## TaPtAl2 in I4/mmm
PBE results
remark: without LO-TO splitting
highest phonon wavenumber at q = 0 (without LO–TO splitting): 302 cm^-1

## LaReFeSi2 in Imma
PBE results
ΔHf: -0.47 eV/atom